DFT results

Calculations on the (010) surface of Al4P3As (Cm) (9.8 Å film) with HSE06 hybrid DFT yield a calculated direct band gap of 1.863 eV.